Computed values

clinopyroxene CaMgGe2O6; HSE06 with spin-orbit coupling where it matters, at 300 K; electron density-of-states effective mass (HSE06) 0.40 m_e
foordite (SnNb2O6); HSE06 with spin-orbit coupling where it matters, at 300 K; electron density-of-states effective mass (HSE06) 5.00 m_e